Crystal	Symmetry	System	observed	Theory	Remark	Highest-frequency Γ mode without LO–TO splitting [cm^-1]
YPt$_{2}$Ga$_{3}$	P6/mmm	-	-	PBEsol	without LO-TO splitting	283
NbRu$_{2}$	P6$_{3}$/mmc	-	-	PET-OMat-S (machine-learned potential)	without LO-TO splitting	201
rutile SnO$_{2}$	-	-1% biaxial strain in the (110) plane	unstrained SnO2 (rutile, P42/mnm): highest zone-centre phonon 776 cm⁻¹ (B2g Raman)	PBEsol	without LO-TO splitting	754
Al7NP6	I-4m2	-	-	HSE06	without LO-TO splitting	549
L10 NbIr	-	+1.6% biaxial strain in the (110) plane, other dimensions held	-	N12	without LO-TO splitting	183
GaAl$_{5}$N$_{3}$As$_{3}$	P3m1	-	-	PBEsol	without LO-TO splitting	706
NbTaMo4	Cmmm	+4.5% shear strain between [100] and [001]	-	HSE06	without LO-TO splitting	284
Hf$_{3}$TaN	Pm$\bar{3}$m	-	-	PBEsol	without LO-TO splitting	543
NiCu3Ag2	P-3m1	+2% uniaxial strain along [0001]	-	EAM (force field)	without LO-TO splitting	249
CsNa$_{2}$BiF$_{6}$	R3	-	-	r²SCAN	without LO-TO splitting	417
CsNaZn$_{2}$P$_{2}$	P4mm	-	-	LDA	without LO-TO splitting	307
In$_{2}$AlGaSe$_{4}$	C2	-	-	PBEsol	without LO-TO splitting	365
In$_{4}$P$_{2}$AsSb	P3m1	at 1 GPa	-	CHGNet 0.3.0 (machine-learned potential)	without LO-TO splitting	230
pyrochlore Lu$_{2}$Ti$_{2}$O$_{7}$	Fd$\bar{3}$m	+1% uniaxial strain along [001]	-	r²SCAN	without LO-TO splitting	800
TiWAu	P$\bar{3}$m1	-	-	PBEsol	without LO-TO splitting	287
Pt$_{5}$Ni	P4/mmm	-	-	r²SCAN	doubtful; without LO-TO splitting	241
Ga$_{3}$Al$_{2}$N$_{4}$Sb	R3m	-	-	PBEsol	without LO-TO splitting	761
Sc$_{2}$HfN	Immm	+2.4% biaxial strain in the (001) plane, other dimensions held	-	PBEsol	without LO-TO splitting	491
Zr$_{4}$P$_{2}$Se$_{3}$S	Pm	-2.25% uniaxial strain along [100]	-	rVV10	without LO-TO splitting	365
Zr4InC2Se	P-6m2	-	-	SevenNet-0 (machine-learned potential)	without LO-TO splitting	427
Mg2PdAg	Fm-3m	-	-	PBEsol	without LO-TO splitting	273
Sn$_{2}$S	P6$_{3}$/mmc	-	-	PBEsol	without LO-TO splitting	150
Ga$_{3}$PAsBi	Imm2	-	-	r²SCAN	without LO-TO splitting	328
BaSr$_{5}$Si$_{2}$O$_{10}$	Fmm2	-2.4% biaxial strain in the (001) plane	-	PBEsol	without LO-TO splitting	930